Computed values

Crystal & Symmetry & Case & Theory & Remark & Defect formation energy [eV] \\
\hline
Mg4Sn3Ge3O16 & P3m1 & neutral O vacancy (next to 3 Ge and 1 Mg), 26-atom cell, from the pure elements & r²SCAN & - & 5.29 \\
AgCu8Sn3 & C2 & Ag_Sn^0 defect (next to 12 Cu), 48-atom supercell, referenced to the pure elements & PBEsol & doubtful & 0.23 \\
MnCr2S4 & P-1 & neutral Cr vacancy, 28-atom cell, from the pure elements & PBEsol & - & 1.85 \\
Cs2LuAgBr6 & Fm-3m & neutral O interstitial, 30-atom cell, from the pure elements & SevenNet-l3i5 (machine-learned potential) & - & 0.13 \\
Zr3Ta5C8 & C2/m & V_Ta^0 defect (site 3 of 3), 48-atom supercell, referenced to the pure elements & r2SCAN+SOC & doubtful: it includes the strain energy of another functional's geometry & 7.15 \\
Ti3Ag2 & I4/mmm & V_Ti^0 defect (next to 8 Ti), 25-atom simulation cell, Ag-rich chemical potentials & optB88-vdW & doubtful: it includes the strain energy of another functional's geometry & 1.57 \\
HfWTi3C5 & R3m & Ti_Hf^0 defect, 40-atom supercell, referenced to the pure elements & r²SCAN & - & -0.02 \\
Ga7P6Sb & R3m & neutral Sb-on-Ga antisite (site 4 of 7), 42-atom cell, from the pure elements & HSE06 & doubtful: it includes the strain energy of another functional's geometry & 3.29 \\